Relaxed structures from a DFT study of the aqueous equilibrium C2H3N3 ⇌ C2H2N3⁻ + H⁺; ligand, in any protonation state: 1,2,3-triazole

They can include metastable forms and fragments. Learned potentials proposed many of the starting structures.

A dissolved species (2 C, 3 H and 3 N atoms, singlet), relaxed in B3LYP-D4 in a continuum of water:
8
pbc="F F F"
C -0.242 0.906 -0.388
C -0.896 0.007 0.476
N -0.101 -1.052 0.655
N 0.967 -0.777 -0.075
N 0.94 0.377 -0.721
H -0.562 1.874 -0.769
H -1.869 0.079 0.958
H 1.762 -1.414 -0.137

A dissolved species (2 C, 3 H and 3 N atoms, singlet), relaxed in B3LYP-D4 in a continuum of water:
8
pbc="F F F"
C 0.812 0.671 -0.305
C 0.341 -0.628 -0.257
N -0.86 -0.51 0.352
N -1.133 0.759 0.667
N -0.118 1.482 0.269
H 1.745 1.056 -0.711
H 0.741 -1.582 -0.59
H -1.528 -1.248 0.577

A dissolved species with 12 outer waters (2 C, 27 H, 3 N and 12 O atoms, singlet), relaxed in B3LYP-D4 in a continuum of water:
44
pbc="F F F"
C -1.895 3.291 -0.396
C -2.513 2.349 0.443
N -1.633 1.366 0.665
N -0.549 1.713 -0.003
N -0.657 2.855 -0.656
H -2.272 4.226 -0.806
H -3.51 2.337 0.878
H 0.315 1.108 -0.052
O 1.513 3.547 -2.352
H 0.761 3.379 -1.736
H 2.252 3.002 -1.989
O -1.207 0.468 -3.351
H -1.687 0.948 -2.659
H -0.621 1.147 -3.773
O 0.527 2.234 -4.511
H 0.106 2.895 -5.081
H 0.919 2.753 -3.757
O -0.757 -3.436 -1.055
H -0.624 -3.259 -0.088
H -1.715 -3.381 -1.193
O 1.646 0.134 -0.302
H 1.844 -0.438 0.485
H 1.308 -0.472 -1.016
O -0.532 -5.107 3.208
H -1.456 -5.387 3.307
H -0.231 -4.944 4.116
O -1.529 -0.672 2.543
H -1.639 0.034 1.85
H -2.381 -0.733 3.001
O 0.595 -1.361 -2.294
H -0.078 -0.74 -2.662
H 0.078 -2.096 -1.886
O 3.475 1.876 -1.315
H 2.874 1.208 -0.896
H 3.968 2.268 -0.578
O 2.081 -1.417 1.901
H 1.344 -2.059 1.773
H 1.749 -0.838 2.625
O -0.243 -2.904 1.559
H -0.373 -3.665 2.171
H -0.792 -2.166 1.916
O 0.789 0.184 3.793
H -0.096 -0.11 3.468
H 0.843 -0.137 4.705

A dissolved species with 12 outer waters (2 C, 27 H, 3 N and 12 O atoms, singlet), relaxed in B3LYP-D4 in a continuum of water:
44
pbc="F F F"
C -1.209 1.053 3.51
C -2.161 0.036 3.323
N -1.684 -0.804 2.396
N -0.511 -0.305 2.054
N -0.181 0.803 2.69
H -1.221 1.918 4.169
H -3.128 -0.12 3.796
H 0.117 -0.751 1.335
O -2.537 -1.158 -1.601
H -3.335 -0.613 -1.529
H -2.546 -1.765 -0.808
O 3.559 -0.283 0.776
H 4.108 -0.071 0.005
H 3.185 0.581 1.071
O -2.074 -2.47 -3.982
H -2.128 -3.424 -3.82
H -2.304 -2.049 -3.117
O -2.435 -2.808 0.528
H -1.578 -3.276 0.386
H -2.249 -2.173 1.259
O 0.337 4.592 -0.523
H 0.599 3.673 -0.792
H -0.598 4.529 -0.278
O -0.001 -0.121 -1.951
H 0.244 -0.544 -2.809
H -0.939 -0.386 -1.8
O 1.349 2.135 -1.078
H 0.823 1.36 -1.376
H 1.639 1.931 -0.16
O 2.167 1.921 1.609
H 2.181 2.901 1.719
H 1.354 1.603 2.073
O 2.041 4.684 1.647
H 1.38 4.744 0.913
H 1.59 5.047 2.424
O 0.452 -1.452 -4.331
H 1.112 -2.153 -4.218
H -0.423 -1.911 -4.268
O 0.068 -3.92 0.05
H 0.567 -3.069 0.113
H 0.406 -4.466 0.775
O 1.127 -1.406 0.158
H 0.796 -0.948 -0.657
H 2.041 -1.066 0.319

A dissolved species with 12 outer waters (2 C, 27 H, 3 N and 12 O atoms, singlet), relaxed in B3LYP-D4 in a continuum of water:
44
pbc="F F F"
C -3.672 1.612 -1.042
C -3.974 1.523 0.326
N -2.987 0.838 0.916
N -2.146 0.535 -0.055
N -2.511 0.977 -1.244
H -4.217 2.083 -1.857
H -4.824 1.903 0.888
H -1.248 0.005 0.118
O -1.131 0.488 -3.609
H -1.662 0.676 -2.789
H -1.595 0.929 -4.336
O 1.94 1.007 1.53
H 1.795 0.805 2.486
H 2.833 0.649 1.296
O 0.158 -0.805 0.495
H 0.802 -0.135 0.839
H 0.579 -1.143 -0.335
O -0.428 -2.172 -3.724
H -1.155 -2.718 -3.39
H -0.783 -1.25 -3.739
O 1.453 -1.435 -1.831
H 1.524 -0.484 -2.106
H 0.832 -1.834 -2.486
O -0.4 -1.662 3.108
H -0.223 -1.523 2.152
H -1.278 -1.236 3.259
O 1.39 1.191 -2.615
H 0.521 1.061 -3.054
H 1.188 1.734 -1.816
O 4.349 -0.011 0.724
H 4.946 -0.245 1.45
H 4.161 -0.866 0.258
O -2.79 -0.312 3.474
H -3.557 -0.897 3.558
H -2.891 0.115 2.585
O 0.83 2.684 -0.326
H -0.13 2.68 -0.193
H 1.19 2.132 0.409
O 1.375 0.181 4.09
H 0.708 -0.498 3.808
H 0.877 0.818 4.624
O 3.743 -2.304 -0.659
H 3.507 -3.031 -0.063
H 2.901 -2.07 -1.124

A dissolved species with 12 outer waters (2 C, 27 H, 3 N and 12 O atoms, singlet), relaxed in B3LYP-D4 in a continuum of water:
44
pbc="F F F"
C 3.052 -0.631 -1.544
C 2.836 -1.949 -1.173
N 1.493 -2.063 -1.111
N 0.904 -0.912 -1.411
N 1.84 -0.037 -1.68
H 3.983 -0.096 -1.714
H 3.506 -2.777 -0.956
H 0.897 -2.875 -0.803
O -2.385 0.7 0.885
H -2.229 0.344 -0.021
H -1.523 1.114 1.122
O -2.737 -2.934 -0.571
H -2.812 -2.591 0.362
H -3.545 -3.442 -0.74
O 0.161 1.74 1.257
H 0.318 1.983 0.311
H 0.378 2.564 1.754
O -1.858 -0.503 -1.588
H -2.278 -1.368 -1.383
H -0.884 -0.667 -1.52
O -2.628 -1.853 1.91
H -2.542 -0.906 1.64
H -1.712 -2.126 2.147
O 1.465 4.806 -0.307
H 1.221 3.962 -0.76
H 2.4 4.949 -0.52
O -0.177 -3.969 -0.077
H -0.097 -3.613 0.839
H -1.089 -3.719 -0.347
O 0.623 2.434 -1.38
H 1.141 1.618 -1.607
H -0.24 2.348 -1.852
O 0.017 -2.641 2.35
H 0.607 -1.848 2.238
H 0.271 -3.043 3.194
O 0.948 4.175 2.318
H 1.156 4.495 1.404
H 0.229 4.745 2.628
O 1.584 -0.452 2.024
H 1.093 0.354 1.719
H 2.299 -0.573 1.381
O -1.856 2.065 -2.564
H -1.843 2.074 -3.533
H -1.988 1.12 -2.318

A dissolved species with 12 outer waters (2 C, 27 H, 3 N and 12 O atoms, singlet), relaxed in B3LYP-D4 in a continuum of water:
44
pbc="F F F"
C 2.836 0.995 -2.216
C 2.347 -0.3 -2.182
N 1.039 -0.155 -1.885
N 0.72 1.126 -1.739
N 1.804 1.832 -1.937
H 3.84 1.36 -2.419
H 2.808 -1.272 -2.337
H 0.314 -0.897 -1.731
O 1.648 4.565 -1.553
H 1.727 3.587 -1.738
H 1.557 4.981 -2.423
O -1.417 2.175 -0.218
H -0.743 1.813 -0.84
H -1.183 3.129 -0.132
O -0.72 -2.142 -1.233
H -1.6 -2.429 -1.574
H -0.857 -2.013 -0.261
O -0.952 -1.882 1.494
H -0.054 -2.271 1.639
H -0.841 -0.917 1.683
O -0.601 4.821 -0.012
H 0.201 4.788 -0.595
H -1.205 5.438 -0.451
O -0.433 0.763 1.891
H -0.827 1.329 1.176
H -0.653 1.196 2.747
O 1.695 -2.695 1.598
H 1.975 -1.752 1.525
H 1.743 -3.052 0.682
O -3.417 -3.003 1.015
H -3.47 -3.874 1.437
H -2.528 -2.65 1.261
O -3.274 -3.057 -1.733
H -3.901 -2.404 -2.077
H -3.421 -3.064 -0.754
O 1.564 -3.666 -1.039
H 0.694 -3.23 -1.208
H 1.377 -4.617 -1.047
O -1.002 1.914 4.349
H -0.844 2.872 4.353
H -1.938 1.824 4.59
O 2.198 0.045 1.546
H 1.271 0.38 1.635
H 2.523 0.41 0.71

A dissolved species with 12 outer waters (2 C, 27 H, 3 N and 12 O atoms, singlet), relaxed in B3LYP-D4 in a continuum of water:
44
pbc="F F F"
C 2.729 -2.891 1.216
C 1.971 -3.387 0.164
N 1.152 -2.372 -0.168
N 1.368 -1.315 0.61
N 2.326 -1.621 1.453
H 3.516 -3.368 1.795
H 1.957 -4.345 -0.35
H 0.422 -2.296 -0.93
O 0.518 0.44 -3.081
H 1.243 0.322 -3.713
H 0.926 0.825 -2.265
O 3.393 2.34 0.819
H 3.217 1.799 1.635
H 3.262 3.261 1.091
O 0.318 1.068 3.976
H -0.22 0.639 3.269
H 0.165 0.531 4.769
O -0.723 -1.868 -2.066
H -0.314 -1.076 -2.485
H -1.459 -1.513 -1.509
O -2.689 -0.874 -0.396
H -2.182 -0.675 0.421
H -2.876 0.02 -0.786
O -3.018 1.651 -1.386
H -2.317 2.033 -0.811
H -2.63 1.665 -2.293
O 2.893 0.696 2.936
H 2.768 -0.17 2.473
H 2.015 0.873 3.346
O 1.331 1.284 -0.627
H 2.106 1.739 -0.21
H 1.294 0.411 -0.173
O -0.949 2.385 0.321
H -0.078 2.098 -0.062
H -0.788 3.237 0.752
O -1.008 0.012 1.752
H -1.039 0.9 1.322
H -0.212 -0.41 1.367
O -1.834 1.594 -3.892
H -1.666 2.482 -4.244
H -0.943 1.238 -3.656
O -4.969 -2.347 0.083
H -4.148 -1.826 -0.092
H -4.827 -3.188 -0.376

A dissolved species (2 C, 2 H and 3 N atoms, charge -1, singlet), relaxed in B3LYP-D4 in a continuum of water:
7
pbc="F F F"
C -0.689 0.356 0.255
C 0.388 0.348 -0.629
N 1.156 -0.722 -0.317
N 0.576 -1.344 0.714
N -0.543 -0.709 1.077
H -1.53 1.044 0.341
H 0.642 1.027 -1.443

A dissolved species with 12 outer waters (2 C, 26 H, 3 N and 12 O atoms, charge -1, singlet), relaxed in B3LYP-D4 in a continuum of water:
43
pbc="F F F"
C -1.482 2.985 -1.461
C -0.836 2.417 -2.554
N 0.018 1.485 -2.07
N -0.096 1.483 -0.747
N -0.997 2.378 -0.352
H -2.243 3.762 -1.41
H -0.935 2.613 -3.62
O -1.338 1.722 4.467
H -0.69 1.709 5.188
H -0.867 2.147 3.703
O 2.406 0.154 -2.782
H 1.554 0.631 -2.603
H 2.141 -0.779 -2.924
O -1.986 -1.783 -0.344
H -2.378 -0.937 -0.024
H -1.603 -1.578 -1.233
O 3.503 -0.332 -0.253
H 2.803 -0.001 0.359
H 3.167 -0.094 -1.15
O 1.545 -2.554 -2.781
H 1.791 -2.763 -1.839
H 1.795 -3.326 -3.31
O -0.865 -1.215 -2.801
H -0.533 -0.306 -2.653
H -0.047 -1.762 -2.844
O -0.007 2.683 2.308
H 0.571 1.902 2.158
H -0.521 2.723 1.465
O 2.249 -2.822 -0.183
H 2.788 -1.994 -0.169
H 1.467 -2.608 0.376
O -2.964 0.55 0.856
H -2.327 1.242 0.583
H -2.615 0.203 1.713
O 1.321 0.399 1.293
H 0.81 0.718 0.487
H 0.916 -0.464 1.507
O -1.907 -0.61 3.125
H -1.106 -0.993 2.722
H -1.609 0.155 3.673
O 0.012 -2.139 1.421
H -0.17 -2.935 1.942
H -0.735 -2.065 0.76

A dissolved species with 12 outer waters (2 C, 26 H, 3 N and 12 O atoms, charge -1, singlet), relaxed in B3LYP-D4 in a continuum of water:
43
pbc="F F F"
C -1.495 1.964 -1.741
C -0.704 3.069 -1.427
N 0.322 2.619 -0.677
N 0.179 1.306 -0.533
N -0.918 0.887 -1.169
H -2.412 1.889 -2.323
H -0.814 4.119 -1.69
O 0.58 0.333 2.052
H 0.507 -0.644 1.986
H 0.492 0.641 1.111
O -2.903 -3.024 -2.979
H -2.664 -3.96 -2.909
H -2.055 -2.53 -2.821
O -2.283 -0.936 0.526
H -1.837 -0.364 -0.147
H -2.38 -0.345 1.309
O -4.417 -2.184 -0.77
H -3.72 -1.719 -0.255
H -3.934 -2.518 -1.559
O 2.545 -0.248 -1.069
H 3.231 -0.101 -0.376
H 1.774 0.304 -0.802
O 4.499 0.177 0.86
H 4.709 -0.639 1.339
H 3.986 0.731 1.507
O 1.321 -2.701 -0.932
H 0.847 -2.666 -0.07
H 1.844 -1.861 -0.954
O 2.948 1.717 2.473
H 2.768 2.482 1.872
H 2.122 1.181 2.427
O -2.07 0.723 2.751
H -2.32 1.646 2.594
H -1.095 0.689 2.59
O -0.11 -2.328 1.428
H -0.356 -3.035 2.044
H -0.962 -1.934 1.109
O 2.419 3.743 0.666
H 1.633 3.382 0.153
H 2.097 4.557 1.082
O -0.629 -1.599 -2.571
H -0.787 -0.757 -2.083
H 0.045 -2.069 -2.022

A dissolved species with 12 outer waters (2 C, 26 H, 3 N and 12 O atoms, charge -1, singlet), relaxed in B3LYP-D4 in a continuum of water:
43
pbc="F F F"
C -2.085 2.736 0.161
C -0.788 3.097 -0.202
N -0.091 1.957 -0.37
N -0.913 0.937 -0.121
N -2.123 1.39 0.203
H -2.958 3.347 0.386
H -0.336 4.078 -0.342
O 0.647 -0.972 1.31
H 0.026 -0.369 0.833
H 1.443 -0.998 0.716
O 2.634 1.829 -0.407
H 2.871 2.078 0.518
H 1.629 1.866 -0.432
O 1.477 0.608 3.379
H 0.683 1.032 3.738
H 1.148 0.022 2.648
O -0.978 -1.431 -1.711
H -0.93 -0.612 -1.158
H -0.723 -2.156 -1.088
O -2.945 -3.968 0.713
H -3.282 -3.369 -0.004
H -3.179 -4.864 0.426
O 2.78 -0.916 -0.417
H 2.391 -1.15 -1.292
H 2.822 0.073 -0.436
O -0.286 -3.347 0.167
H -0.002 -2.607 0.75
H -1.19 -3.603 0.465
O 3.162 2.439 2.243
H 4.059 2.199 2.52
H 2.57 1.783 2.691
O 3.639 3.591 -2.241
H 4.239 3.076 -2.801
H 3.291 2.94 -1.58
O -3.685 -2.138 -1.182
H -3.961 -1.422 -0.557
H -2.789 -1.863 -1.478
O -4.309 -0.158 0.617
H -4.251 -0.521 1.513
H -3.483 0.412 0.508
O 1.522 -1.377 -2.869
H 1.669 -2.244 -3.275
H 0.589 -1.404 -2.539
